r²SCAN-D4/SMD//B3LYP-D4 gives H3PO4-induced splitting of Zr(OH)3-OZr(OH)3 (ZrO2 model cluster) at its Zr–O bond under aqueous conditions (1 M etchant, 6 more waters treated explicitly, bond from the metal to the incoming group forms first) (remark: this method missed its lab check; includes the metal's uptake of water; the metal may hold too few waters; forms with a further bridge, which can be much lower, were left out) a Gibbs energy of the reactant complex relative to the separated reactants (25 °C) of -117.1 kJ/mol, a Gibbs energy of the first transition state relative to the separated reactants (Zr-O forms, 25 °C) of -73.3 kJ/mol, a Gibbs energy of the intermediate relative to the separated reactants (with the bond whole and a new group other than water on the metal, 25 °C) of -124.1 kJ/mol, a Gibbs energy of the second transition state relative to the separated reactants (Zr-O breaks, 25 °C) of -75.8 kJ/mol and a Gibbs energy of the product complex relative to the separated reactants (25 °C) of -119.8 kJ/mol. ωB97M-V/SMD//B3LYP-D4 predicts that the combined attack of HF(aq) and H3O⁺(aq) that cleaves the Si–N bond in silicon nitride modeled as the cluster Si(OH)2F-NHSiH3 (3 additional explicit water molecules, 1 M preassociated etchant, associative pathway) (remark: this method missed its lab check) has a Gibbs energy of the reactant complex relative to the separated reactants (25 °C) of 26.9 kJ/mol. r²SCAN-D4/SMD//B3LYP-D4 gives the aqueous cleavage of the Sn-O bond of Sn(OH)F2-OSn(OH)3 (a cluster model of SnO2) by HF with H3O⁺ (3 further explicit waters, etchant at 1 mol/L, its parts already together, a path on which the metal first binds the new group) (remark: this method missed its lab check; includes the metal's uptake of water; the metal may hold too few waters; forms with a further bridge, which can be much lower, were left out) a Gibbs energy of the reactant complex relative to the separated reactants (25 °C) of -162.3 kJ/mol, a Gibbs energy of the intermediate relative to the separated reactants (with the bond whole and a new group other than water on the metal, 25 °C) of -188.2 kJ/mol, a Gibbs energy of the second transition state relative to the separated reactants (Sn-O breaks, 25 °C) of -119.4 kJ/mol and a Gibbs energy of the product complex relative to the separated reactants (25 °C) of -179.2 kJ/mol. LC-ωPBE-D3(BJ)/SMD//B3LYP-D4 gives HF-induced splitting of SiH2(GeH3)-GeH3 (SiGe model cluster) at its Si–Ge bond under aqueous conditions (associative path, 1 extra explicit water, 1 M etchant) (remark: this method missed its lab check) a Gibbs energy of the reactant complex relative to the separated reactants (25 °C) of 27.8 kJ/mol, a Gibbs energy of the intermediate relative to the separated reactants (adduct, 25 °C) of 146.7 kJ/mol and a Gibbs energy of the second transition state relative to the separated reactants (Si-Ge breaks and H transfer, 25 °C) of 153.2 kJ/mol. r²SCAN-D4/SMD//B3LYP-D4 predicts that the aqueous oxidation of the Si-Si bond of SiH(SiH3)2-SiH3 (a cluster model of silicon) by HO2⁻ (1 further explicit water, etchant at 1 mol/L, multistep oxidation) (remark: this method missed its lab check; with so few waters the separated reactants lie too high, so the etchant seems too reactive) has a Gibbs energy of the reactant complex relative to the separated reactants (25 °C) of 27.9 kJ/mol, a Gibbs energy of the intermediate relative to the separated reactants (with the bond whole, 25 °C) of 0.2 kJ/mol, a Gibbs energy of the second transition state relative to the separated reactants (Si-O forms, Si-Si breaks and O-O breaks, 25 °C) of 0.9 kJ/mol and a Gibbs energy of the product complex relative to the separated reactants (25 °C) of -483.4 kJ/mol. DLPNO-CCSD(T)/CBS//B3LYP-D4 plus ωB97M-V/SMD solvation predicts that aqueous-phase hydrolytic cleavage of the Si–H bond of SiH3-H with H3O⁺ as the acid (explicit solvation by 3 extra waters, 1 molar etchant, direct channel, not via an adduct) (remark: this method missed its lab check; probably too high, as the hydronium must stay beside the bond) has a Gibbs energy of the reactant complex relative to the separated reactants (25 °C) of 30.4 kJ/mol, a Gibbs energy of the transition state relative to the separated reactants (Si-O forms, Si-H breaks and 3 H transfers, 25 °C) of 137.9 kJ/mol and a Gibbs energy of the product complex relative to the separated reactants (25 °C) of -14.2 kJ/mol. PBE0-D3(BJ)/SMD//B3LYP-D4 gives the NH3-assisted oxidation by H2O2 in water of the Ge-Si bond in a Ge(SiH3)3-SiH3 cluster representing SiGe (stepwise oxidation mechanism, with 3 additional explicit waters, etchant as a preformed complex at 1 M) (remark: this method missed its lab check) a Gibbs energy of the reactant complex relative to the separated reactants (25 °C) of 28.2 kJ/mol, a Gibbs energy of the first transition state relative to the separated reactants (Si-O forms, 25 °C) of 59.4 kJ/mol, a Gibbs energy of the first intermediate relative to the separated reactants (with the bond whole, 25 °C) of 53.4 kJ/mol, a Gibbs energy of the second transition state relative to the separated reactants (Ge-Si breaks, 25 °C) of 63.7 kJ/mol, a Gibbs energy of the second intermediate relative to the separated reactants (with the bond broken and nothing in its place, 25 °C) of 41.3 kJ/mol and a Gibbs energy of the third transition state relative to the separated reactants (Ge-O forms and O-O breaks, 25 °C) of 67.1 kJ/mol. PBE0-D3(BJ)/SMD//B3LYP-D4 predicts that the aqueous cleavage of the Si-O bond of Si(OH)3-OTi(OH)3 (a cluster model of a silicate of Ti) by HF2⁻ (3 further explicit waters, etchant at 1 mol/L, associative path) (remark: this method missed its lab check; includes the metal's uptake of water; the metal may hold too few waters; forms with a further bridge, which can be much lower, were left out) has a Gibbs energy of the reactant complex relative to the separated reactants (25 °C) of -4.0 kJ/mol, a Gibbs energy of the first transition state relative to the separated reactants (Si-F forms, 25 °C) of 39.1 kJ/mol, a Gibbs energy of the intermediate relative to the separated reactants (adduct, 25 °C) of 12.9 kJ/mol and a Gibbs energy of the product complex relative to the separated reactants (25 °C) of 8.8 kJ/mol. ωB97M-V/C-PCM//B3LYP-D4 gives the Sc-N bond-breaking step in wet etching of ScN (modeled by the ScF2(H2O)-NHSc(OH)2(H2O) cluster) by liquid water (pure-water hydrolysis, 3 explicit water molecules added) (remark: this method missed its lab check; includes the metal's uptake of water; the metal may hold too few waters; forms with a further bridge, which can be much lower, were left out) a Gibbs energy of the reactant complex relative to the separated reactants (25 °C) of -103.3 kJ/mol, a Gibbs energy of the transition state relative to the separated reactants (Sc-N breaks and H transfer, 25 °C) of -62.3 kJ/mol and a Gibbs energy of the product complex relative to the separated reactants (25 °C) of -178.9 kJ/mol. r²SCAN-D4/SMD//B3LYP-D4 gives silicon nitride Si-N scission by HF2⁻ with NH4⁺ (aqueous, cluster model Si(NH2)(OH)2-NH2) (3 additional explicit water molecules, 1 M preassociated etchant, associative pathway) (remark: this method missed its lab check) a Gibbs energy of the reactant complex relative to the separated reactants (25 °C) of -11.8 kJ/mol, a Gibbs energy of the first transition state relative to the separated reactants (Si-F forms, 25 °C) of 10.6 kJ/mol, a Gibbs energy of the intermediate relative to the separated reactants (adduct, 25 °C) of -43.9 kJ/mol, a Gibbs energy of the second transition state relative to the separated reactants (Si-N breaks, 25 °C) of -29.0 kJ/mol and a Gibbs energy of the product complex relative to the separated reactants (25 °C) of -56.9 kJ/mol. r²SCAN-D4/SMD//B3LYP-D4 gives the ZrF3-OSi(OH)3 + HF2⁻ reaction in water (Zr–O bond breaking, Zr silicate cluster model) (1 M etchant, 3 more waters treated explicitly, bond from the metal to the incoming group forms first) (remark: this method missed its lab check; includes the metal's uptake of water; the metal may hold too few waters; forms with a further bridge, which can be much lower, were left out) a Gibbs energy of the reactant complex relative to the separated reactants (25 °C) of -91.2 kJ/mol, a Gibbs energy of the first transition state relative to the separated reactants (Zr-F forms and H transfer, 25 °C) of -60.3 kJ/mol, a Gibbs energy of the first intermediate relative to the separated reactants (with the bond whole and a new group other than water on the metal, 25 °C) of -107.1 kJ/mol, a Gibbs energy of the second transition state relative to the separated reactants (Zr-F forms and H transfer, 25 °C) of -69.3 kJ/mol, a Gibbs energy of the second intermediate relative to the separated reactants (with the bond whole and a new group other than water on the metal, 25 °C) of -116.2 kJ/mol and a Gibbs energy of the third intermediate relative to the separated reactants (with the bond whole and a new group other than water on the metal, 25 °C) of -124.5 kJ/mol. LC-ωPBE-D3(BJ)/SMD//B3LYP-D4 predicts that the aqueous cleavage of the Si-N bond of Si(NH2)2(OH)-NHSiH3 (a cluster model of silicon nitride) by OH⁻ (4 further explicit waters, etchant at 1 mol/L, associative path) (remark: this method missed its lab check) has a Gibbs energy of the reactant complex relative to the separated reactants (25 °C) of -4.7 kJ/mol, a Gibbs energy of the first transition state relative to the separated reactants (Si-O forms, 25 °C) of 53.6 kJ/mol, a Gibbs energy of the first intermediate relative to the separated reactants (adduct, 25 °C) of 24.6 kJ/mol, a Gibbs energy of the second transition state relative to the separated reactants (H transfer, 25 °C) of 36.4 kJ/mol, a Gibbs energy of the second intermediate relative to the separated reactants (adduct, 25 °C) of 3.9 kJ/mol and a Gibbs energy of the third intermediate relative to the separated reactants (adduct, 25 °C) of 45.0 kJ/mol. ωB97M-V/C-PCM//B3LYP-D4 predicts that the reaction of the HF2⁻ anion with Si(OSiH3)(OH)2–OSiH3 (model compound for SiO2) that cleaves the Si–O linkage in water (associative path, 1 extra explicit water, 1 M etchant) (remark: this method missed its lab check; with so few waters the separated reactants lie too high, so the etchant seems too reactive) has a Gibbs energy of the reactant complex relative to the separated reactants (25 °C) of 7.6 kJ/mol, a Gibbs energy of the first transition state relative to the separated reactants (Si-F forms, 25 °C) of 40.0 kJ/mol, a Gibbs energy of the intermediate relative to the separated reactants (adduct, 25 °C) of 27.7 kJ/mol, a Gibbs energy of the second transition state relative to the separated reactants (Si-O breaks and H transfer, 25 °C) of 40.5 kJ/mol and a Gibbs energy of the product complex relative to the separated reactants (25 °C) of 13.6 kJ/mol. LC-ωPBE-D3(BJ)/SMD//B3LYP-D4 gives the aqueous cleavage of the Si-O bond of Si(CH3)(OH)2-OSiH3 (a cluster model of a low-k organosilicate) by acid hydrolysis with H3O⁺ (6 further explicit waters, etchant at 1 mol/L, associative path) (remark: this method missed its lab check; probably too high, as the hydronium must stay beside the bond) a Gibbs energy of the reactant complex relative to the separated reactants (25 °C) of 17.6 kJ/mol, a Gibbs energy of the first transition state relative to the separated reactants (Si-O forms and H transfer, 25 °C) of 73.6 kJ/mol, a Gibbs energy of the intermediate relative to the separated reactants (adduct, 25 °C) of 74.0 kJ/mol, a Gibbs energy of the second transition state relative to the separated reactants (Si-O breaks, 25 °C) of 78.6 kJ/mol and a Gibbs energy of the product complex relative to the separated reactants (25 °C) of 38.7 kJ/mol. LC-ωPBE-D3(BJ)/SMD//B3LYP-D4 predicts that the aqueous cleavage of the Si-Si bond of SiH3-SiH3 (a cluster model of silicon) by water (6 further explicit waters, in pure water, associative path) (remark: this method missed its lab check) has a Gibbs energy of the reactant complex relative to the separated reactants (25 °C) of 21.3 kJ/mol, a Gibbs energy of the first transition state relative to the separated reactants (Si-O forms and 2 H transfers, 25 °C) of 108.1 kJ/mol, a Gibbs energy of the first intermediate relative to the separated reactants (adduct, 25 °C) of 103.3 kJ/mol, a Gibbs energy of the second transition state relative to the separated reactants (Si-Si breaks, 25 °C) of 130.4 kJ/mol, a Gibbs energy of the second intermediate relative to the separated reactants (with the bond broken and a new group on the center, 25 °C) of 115.4 kJ/mol and a Gibbs energy of the third transition state relative to the separated reactants (H transfer, 25 °C) of 113.5 kJ/mol. ωB97M-V/SMD//B3LYP-D4 gives the aqueous cleavage of the Ge-Ge bond of Ge(OH)-Ge at a corner of a ten-atom cage cut from germanium and capped with H, as on a (111) face (a cluster model of germanium) by HF2⁻ (3 further explicit waters, etchant at 1 mol/L, associative path) (remark: this method missed its lab check) a Gibbs energy of the reactant complex relative to the separated reactants (25 °C) of 20.9 kJ/mol, a Gibbs energy of the first transition state relative to the separated reactants (Ge-F forms and H transfer, 25 °C) of 95.5 kJ/mol, a Gibbs energy of the first intermediate relative to the separated reactants (adduct, 25 °C) of 93.3 kJ/mol, a Gibbs energy of the second intermediate relative to the separated reactants (with the bond broken and a new group on the center, 25 °C) of 107.2 kJ/mol, a Gibbs energy of the third intermediate relative to the separated reactants (with the bond broken and a new group on the center, 25 °C) of 130.5 kJ/mol and a Gibbs energy of the product complex relative to the separated reactants (25 °C) of 19.7 kJ/mol.